Ta5As6 (P63/mcm, No. 193) by LDA → DOS within ~0.4 eV of EF 0.503 states/eV per atom
ordered Hf0.25Zr0.5Ti0.25N (Fmmm, No. 69) by BLYP → DOS within ~0.4 eV of EF 0.402 states/eV per atom
Co3NiSi8 (I4/mmm), +2% biaxial strain in the (001) plane by SCAN → DOS within ~0.4 eV of EF 0.244 states/eV per atom, E_strained − E_unstrained 7.404 meV atom⁻¹, mean in-plane stress σ∥ (positive = tensile) 4.425 GPa
ZrFe4Al8 (I4/mmm), spins alternating (101) planes by PBEsol (remark: doubtful: the average over energy may be far from the value at the Fermi level itself, and can even change the other way) → DOS within ~0.4 eV of EF 0.959 states/eV per atom
ordered Pt2Ge0.5Si0.5 (Pmmn, No. 59), constrained to the Ni4GeSi lattice by PBE → DOS within ~0.4 eV of EF 0.363 states/eV per atom
GeSi6C7 (R3m, No. 160) by GFN1-xTB (tight binding) → DOS within ~0.4 eV of EF 0.224 states/eV per atom
ordered NbTi3Si3.5Ge0.5 (Pmmm, No. 47) by PBEsol → DOS within ~0.4 eV of EF 0.601 states/eV per atom
TaWS4 (P-3m1, No. 164), +1.2% isotropic strain within the (0001) plane by PBE (remark: doubtful) → DOS within ~0.4 eV of EF 0.322 states/eV per atom